Calculated properties

[RPBE] Si diffusion along the coincidence interface of Rh(111) with Ti-terminated TiN(111), matched at 16:13 surface cells, rotated by 13.9°, TiN strained by -0.4% and -0.4% (remark: the same calculation in r2SCAN missed its lab check; an idealized interface): E_m of the substitutional Si–Rh vacancy pair along [-101] = 1.15 eV, E_m of the substitutional Si–Rh vacancy pair along [1-21] = 1.15 eV